Calculations on LiNi4Sb (space group F-43m, cubic) with PET-OMat-S (machine-learned potential) yield an atomic volume of 13.0 Å³ per atom.